Crystal	Space group	Case	Functional	Remark	Volume per atom [Å^3/atom]
Pt-Pd-Ag-Ga compound PtPdAgGa	P4mm	-	r2SCAN+SOC	-	15.3
CsY2Br7 (cesium yttrium bromide)	Cmmm	-	r2SCAN	-	36.4
Ti-Ga-Sn compound Ti4GaSn	P-6m2	(0001) in-plane biaxial strain of +0.5%	PBEsol	-	16.8
TiZrCN	R3m	-2.4% uniaxial strain along [1-100]	PET-OMAD-S (machine-learned potential)	-	10.8
Nb-Co-Ag compound NbCo6Ag5	Cmmm	-	r2SCAN	doubtful	14.5
Ca2WSeO8	P2/c	+2.25% uniaxial strain along [100]	PET-OMAD-S+D3(BJ) (machine-learned potential)	-	12.3
W-Ni-Pt-Cu compound WNi5PtCu5	Cm	at a pressure of 2.5 GPa	PET-MAD-S 1.6 (machine-learned potential)	-	11.6
Cu3VO4	I-42m	-	PET-OMAD-S (machine-learned potential)	-	11.3